At the PBEsol level, a (0001)-oriented surface of CrSn2 (P6422, no. 181) (d_slab = 7.4 Å) shows an average nearest-neighbour interatomic distance of 2.827 Å, a slab thickness d between the centres of the outermost atoms of 5.278 Å and a shortest interatomic distance d_min of 2.716 Å.